Calculations on TaNiAs2 (P-3m1, no. 164) with r²SCAN yield an interband imaginary permittivity ε″ at 3 eV of 14 and an interband imaginary permittivity ε″ at 5 eV of 11.
With r²SCAN, we obtain for Au11Bi3 (Immm) an interband imaginary permittivity ε″ at 0.5 eV of 111, an interband imaginary permittivity ε″ at 0.75 eV of 83, an interband imaginary permittivity ε″ at 1 eV of 58, an interband imaginary permittivity ε″ at 1.25 eV of 48, an interband imaginary permittivity ε″ at 1.5 eV of 39 and an interband imaginary permittivity ε″ at 2 eV of 24.
Calculations on HfRuIn5 (P4/mmm, no. 123) with r²SCAN yield an interband imaginary permittivity ε″ at 0.5 eV of 46, an interband imaginary permittivity ε″ at 0.75 eV of 26, an interband imaginary permittivity ε″ at 1 eV of 20, an interband imaginary permittivity ε″ at 1.25 eV of 21, an interband imaginary permittivity ε″ at 1.5 eV of 20 and an interband imaginary permittivity ε″ at 2 eV of 16.
Calculations on ZrNi5 (P6/mmm, no. 191) with r²SCAN yield an interband imaginary permittivity ε″ at 3 eV of 15 and an interband imaginary permittivity ε″ at 5 eV of 8.5.